## At2Pb, 2D form, two layers, parallel, At over a deeper At
PBEsol+SOC results
E_vac − E_CBM: 4.35 eV

## CaClSTl, 2D form, two layers, parallel, Tl over S
HSE12s results
remark: doubtful
E_vac − E_CBM: 6.21 eV